Simulation summary

crystal; symmetry; case; method; remark; ²⁹Si isotropic hf coupling (Axx + Ayy + Azz)/3 [MHz]; axial component b of the ²⁹Si hyperfine tensor (A∥ = a + 2b) [MHz]
4H-SiC; P6_3mc, #186; Sc–vacancy defect pair (Sc_Si–V_C), 4H polytype, charge -2, spin 1/2, on the hexagonal site of C and the quasi-cubic site of Si, about Cs symmetry, nucleus: Si with 4 C at 1.88 to 1.89 Å, 5.15 Å from the atom with the most spin, mean of 2 alike; HSE06 hybrid DFT; the isotropic part lacks core polarization; -33.2; -3.36